With DFT (PBEsol), we obtain for EuPd5 in No. 65 a theoretical band gap of 0.00 eV.
With r²SCAN+SOC, we obtain for WRu5Al4 in No. 123 a mean density of states in a window of roughly ±0.4 eV centred on E_F of 0.637 states/eV per atom.
Calculations on ScPtIn2(001) surface in No. 63 (t_film = 7.6 Å) with HSEsol yield a mean density of states in a window of roughly ±0.2 eV centred on E_F of 0.437 states/eV per atom.
Calculations on the (11-20) surface of SrHSBr in P63mc (4.7 Å film) with r2SCAN meta-GGA yield a theoretical E_g^dir of 4.384 eV.
Calculations on a substitutional silicon impurity at the aluminum site (4-fold site) in In4Al2N5As in No. 8 (site fraction 1/6) with HSE06 hybrid DFT yield a mean density of states in a window of roughly ±0.4 eV centred on E_F of 0.067 states/eV per atom.
Calculations on PtPd4(110) surface in No. 87 (t_film = 8.7 Å) with HSE12s yield a mean density of states in a window of roughly ±0.2 eV centred on E_F of 1.042 states/eV per atom.
Calculations on GaGeSe in No. 166 with r²SCAN+D3(BJ) yield a theoretical E_g^dir of 0.675 eV.
With N12, we obtain for a neutral cobalt vacancy (site 2 of 2) in Co4PtNi3 in No. 51 (32-atom cell, μ_i = μ_i(pure element)) (remark: doubtful: it includes the strain energy of another functional's geometry) a formation enthalpy of 1.65 eV.